1. PtPdTe₃Se, v_Te⁰ (site 1 of 3) in a sheet, 24-atom cell: r2SCAN (remark: doubtful) vacuum work function 5.5 eV
2. WRh₄Pt₄ in I4/mmm, (110) surface plane, 11.5 Å film: LDA vacuum work function 5.2 eV
3. Sr₂MgPt₂Sn₃ in Cm, (010) surface plane, 11.1 Å film: PBEsol vacuum work function 3.7 eV
4. La₂InGa in Fm3̄m, (110) surface plane, 10.8 Å film: PBEsol vacuum work function 2.9 eV
5. Ru2Ni in Cmcm, (001) surface, 8.4 Å film: PBEsol vacuum work function 5.2 eV
6. Zr₃CoNi₂Al₃, (101̄0) thin film, about 12 Å thick (on the ordered crystal's own axes), with Pt for the outermost Ni: PBEsol vacuum work function 3.9 eV
7. WB₄ in P6₃/mmc, (101̄0) surface plane, 5.1 Å film: PBEsol vacuum work function 4.9 eV
8. SrMgNiGa in R3m, (11-20) surface, 8.5 Å film: HSE12s vacuum work function 3.2 eV
9. Ta₂MoCo in P4/mmm, (110) surface plane, 6.7 Å film: SG4 vacuum work function 4.6 eV
10. CaYZn₄ in Immm, (100) surface plane, 4.4 Å film: r2SCAN vacuum work function 3.5 eV
11. RhPdAs in P4/nmm, (100) surface plane, 3.9 Å film: r2SCAN+D3(BJ)-ATM vacuum work function 4.7 eV
12. Ni₅CuAl₄ in P4/mmm, (110) surface plane, 6.1 Å film: HSEsol vacuum work function 4.9 eV
13. CuZrF₆ in C2/m, (001) surface plane, 12.4 Å film: PBEsol vacuum work function 7.9 eV
14. BaFeRhP₂ in I4̄m2, (100) surface plane, 5.8 Å film: r2SCAN vacuum work function 3.7 eV
15. AuAg4 in I4/mmm, (110) surface, 4.1 Å film: LDA vacuum work function 4.8 eV
16. UNi₂P₂ in I4/mmm, (100) surface plane, 3.7 Å film: LDA vacuum work function 4.8 eV
17. Ta4SnC2As in P-6m2, (11-20) surface, 8.1 Å film: HSE06 vacuum work function 4.2 eV
18. AuNiSb in F4̄3m, (110) surface plane, 6.4 Å film: r2SCAN+rVV10 vacuum work function 4.8 eV
19. Ba₂PtCuZn₆ in R3̄m, (112̄0) surface plane, 9.9 Å film: r2SCAN+SOC vacuum work function 3.3 eV
20. PdNiCu₄, (110) thin film, about 9 Å thick: HSE06 vacuum work function 4.6 eV
21. MgHf₃N in Cmcm, (110) surface plane, 12.5 Å film: HSE06 vacuum work function 3.2 eV
22. CaNi₂In₂ in C2/m, (010) surface plane, 11.9 Å film: TM vacuum work function 3.8 eV
23. Ir3Al4 in R-3m, (0001) surface, 13.5 Å film: r2SCAN+rVV10+SOC vacuum work function 4.6 eV
24. YTe₂ in P4/nmm, (100) surface plane, 15.3 Å film: HSE12s vacuum work function 5.1 eV